Crystal	Symmetry	Case	Functional	Remark	Result
polar orthorhombic (Pca21) ZrO2 with C on 1.56% of the anion sites and compensating vacancies on 1.56% of the O sites	-	stress-free, Zr32CO62 cell	HSE06	-	mean static permittivity (at fixed strain) 26.8; static permittivity along the long axis a (at fixed strain) 21.0; static permittivity along b (at fixed strain) 28.7; static permittivity along the polar axis c (at fixed strain) 30.7
F⁻-induced Si–O bond scission of Si(OH)3-OH in water	-	cluster-continuum, 1 added explicit waters, etchant at 1 M, addition–elimination via an adduct	DLPNO-CCSD(T)/CBS//B3LYP-D4 plus ωB97M-V/SMD solvation	this method missed its lab check; with so few waters the barrier may be far off	Gibbs energy barrier at 25 °C (largest rise from the reactants or any minimum reached first) 56.8 kJ/mol; log10 of the Eyring rate per bond in s⁻¹ (25 °C, 1 mol/L of etchant) 2.8
carborundum (SiC)	P63mc	F interstitial at the C-core 30° basal Shockley partial dislocation, 4H polytype, Burgers vector 1/3⟨1-100⟩, line along ⟨11-20⟩, glide plane (0001), core structure: glide set, with its core atoms paired along the line, one defect per 12.3 Å of line	r²SCAN	not checked against measurements	transition level above the bulk valence band (0/-1, at the core) 0.51 eV; transition level above the bulk valence band (+1/-1, in the bulk) 0.52 eV
alpha-gallium mononitride	-	Rh_i, charge 0, spin 1/2, about C1 symmetry, nucleus: Rh with 3 N at 1.92 to 2.29 Å and 5 Ga at 2.21 to 2.62 Å, part of the defect and with the most spin	PBEsol on HSE06 geometries	transition-metal guests' couplings missed their lab check; the orbital term is left out, and may be large	isotropic ¹⁰³Rh hyperfine coupling a 22.4 MHz; axial ¹⁰³Rh hyperfine coupling b (A∥ = a + 2b) 17.6 MHz
amorphous AlF3 (a-AlF3)	-	ligand transfer F* + BCl3 → Cl* + BFCl2, which hands Cl to a top Al atom (originally bonded to 5 F), A = 1.39 nm² per surface cell	HSE06-D3(BJ)//r2SCAN+rVV10	not checked against measurements; one site of one small amorphous model	adsorption energy before reaction (negative if bound) -0.68 eV; reaction energy (from the separated reactants to the separated products) -0.31 eV; reaction energy (from the separated reactants to the adsorbed products, before desorption) -0.92 eV; desorption energy of the gaseous product 0.61 eV
wurtzite ZnO	P63mc	Ag on Zn's site next to Na on Zn's site, charge 0, spin 1, about Cs symmetry, nucleus: O with 3 Zn at 1.99 to 2.02 Å and 1 Ag at 2.10 Å, 2.1 Å from the atom with the most spin, mean of 2 alike	HSE06	-	principal ¹⁷O hyperfine value (smallest in size) 1.64 MHz; principal ¹⁷O hyperfine value (middle in size) 4.83 MHz; principal ¹⁷O hyperfine value (largest in size) -80.2 MHz; core-polarization part of the isotropic ¹⁷O hyperfine coupling 25.4 MHz
bare W(110)	-	Cl atom (bonded to 3 W of the surface; one of 3 alike) of reacted WOCl4 (split into ClOW (on W) and 3 × Cl (on W)), coverage 0.88 per nm²	r2SCAN on r2SCAN+rVV10 geometries	other products may be lower	Bader charge of Cl (ground state) -0.64 e; Bader charge of Cl (with the core hole, counting its charge) -0.13 e; adsorbate's gain of Bader electrons with the core hole (which overstates the charge transfer) 0.56
SiH3CH3* → CH3* + SiH3* on tetragonal MoSi2(112) (Si-terminated) with 5.6 I/nm² preadsorbed	-	lateral cell area: 1.24 nm²	harmonic transition-state theory on RPBE//rev-vdW-DF2	the surface itself rearranges; the barrier may be far too high, as the path may not begin at the reactant's lowest pose; the layer rearranges into a higher form than its reference, and a lower one may exist; the search may have missed a lower arrangement of the layer	log10 of the backward rate constant in s⁻¹ (300 °C, per site at unit coverages) -2.0